compound & symmetry & system & method & remark & result \\
\hline
Ga$_{4}$AuIr$_{3}$Sr$_{2}$ & C222 & Ge dopant on a Ga site (site 1 of 3), 1 in 12 & PBEsol & - & density of states within about 0.4 eV of the Fermi energy 0.488 states/eV per atom \\
VCaRbCl$_{6}$ & P312 & neutral Rb self-interstitial, 27-atom cell & r2SCAN & - & net spin magnetic moment per cell 7 μ_B; highest spin magnetic moment among all atomic sites 2.160 μ_B \\
Sn2Ge2Si3 & Cm & Pb substituting for Si (site 4 of 6), 1 in 18 & r2SCAN & - & a 7.186 Å; b 4.150 Å; lattice parameter c 23.86 Å; mean dopant-site bond length (CN = 4) 2.693 Å; volume change per atom 1.757 % \\
C15 TiCo2 & Fd-3m & Ge substituting for Ti, 1 in 8 & r2SCAN & - & substitutional energy -1.7 eV \\
Sn$_{4}$AuNi$_{2}$ & R$\bar{3}$m & - & r2SCAN & - & density of states within about 0.4 eV of the Fermi energy 0.359 states/eV per atom \\
ScTe3 & - & neutral Sc vacancy in a sheet, 32-atom cell, Sc-rich & mBEEF & doubtful: it includes the strain energy of another functional's geometry & formation enthalpy 4.7 eV \\
La$_{2}$SbTe$_{3}$ & P4/nmm & - & r2SCAN+D4 & - & density of states within about 0.4 eV of the Fermi energy 0.172 states/eV per atom \\
InNiPdY(1 1 0) surface & F$\bar{4}$3m & 9.3 Å film & r2SCAN+rVV10 & - & surface energy σ 1.3 J/m^2 \\
VNi3 & - & (10-10) film, about 8 Å thick, with Cu for the outermost Ni & r2SCAN & - & theoretical E$_{g}$ 0.0 eV \\
Ru$_{3}$Nb$_{2}$Ca & P4/mmm & - & HSE06 & - & theoretical E$_{g}$ 0.0 eV \\
L12 Pt$_{3}$Ti & Pm$\bar{3}$m & Ir dopant on a Pt site, 1 in 24 & PBEsol & - & substitutional energy 0.1 eV \\
InCo$_{4}$Se$_{8}$ & I$\bar{4}$m2 & - & r2SCAN-L & - & density of states within about 0.4 eV of the Fermi energy 0.654 states/eV per atom \\
HfSeHI & R3m & - & PBE0-1/3 & - & theoretical E$_{g}$ 3.7 eV \\
AlCu$_{2}$Ni & I$\bar{4}$m2 & neutral Cu-site vacancy (site 1 of 2), 32-atom cell & HSE12s & - & density of states within about 0.4 eV of the Fermi energy 0.300 states/eV per atom \\
Zn$_{2}$Cu$_{2}$Ca$_{3}$P$_{4}$ & P$\bar{3}$m1 & neutral antisite Ca on the Zn sublattice, 44-atom cell, from the pure elements & r2SCAN-L & doubtful: it includes the strain energy of another functional's geometry & formation enthalpy -0.2 eV \\
TaNi6In & P4/mmm & neutral Ni vacancy (next to 4 In and 8 Ni), 32-atom cell & BEEF-vdW & doubtful: the average over energy may be far from the value at the Fermi level itself, and can even change the other way & density of states within about 0.4 eV of the Fermi energy 0.435 states/eV per atom \\
Rh$_{2}$Sc$_{3}$(0001) surface & P$\bar{3}$m1 & 16.6 Å film & LDA & - & WF 3.0 eV \\
MgAl2GeN4 & I-42m & - & HSE06 & - & theoretical E$_{g}$ 4.7 eV \\
iron monoboride (FeB) & Cmcm & Ni dopant on a Fe site, 1 in 12 & LDA & - & density of states within about 0.4 eV of the Fermi energy 0.697 states/eV per atom; spin polarization ratio near the Fermi energy -46.62 % \\
IrNb(1 0 0) surface & Pmma & 13.7 Å film & rev-vdW-DF2 & - & density of states within about 0.2 eV of the Fermi energy 0.643 states/eV per atom \\
Pt2Cu3Zn3 & Pmmm & neutral Zn vacancy (site 1 of 3), 32-atom cell & HSE06 & - & density of states within about 0.4 eV of the Fermi energy 0.218 states/eV per atom \\
Pd$_{2}$LuSi & Pnma & Bi dopant on a Si site, 1 in 8 & N12 & - & density of states within about 0.4 eV of the Fermi energy 0.390 states/eV per atom \\
Zr4SnC2Sb & P-6m2 & (11-20) surface, 8.4 Å film & r2SCAN+SOC & - & surface energy σ 1.8 J/m^2 \\
Pb$_{7}$S$_{5}$Se$_{2}$(1 1 0) surface & P$\bar{1}$ & 8.2 Å film & WC & doubtful: it includes the strain energy of another functional's geometry & surface energy σ 0.5 J/m^2 \\